First-principles data

CaCo2O8P2 (space group C2/c) / r²SCAN+U / electron effective mass m*: 19.00 m₀
As2CdK2Mg (space group P-4m2) / r²SCAN+rVV10 / electron effective mass m*: 0.14 m₀